DFT results

r2SCAN predicts that the CaY3In2 (001) surface in #51 (YIn termination above YIn and 2 Y and, on the other side, 2 Ca termination above YIn) has an avg. surface energy γ_s of 1.05 J m⁻² and a mean tensile surface stress τ (in-plane average) of 0.8 N/m.